Simulation summary

At the r²SCAN+rVV10 level, tetragonal Rb2ZnGeTe4 (I-42m, No. 121) shows a calculated least direct gap of 1.04 eV.
According to r2SCAN, the orthorhombic ScIrAl (100) surface (Pnma, No. 62) has a work function of 3.2 eV.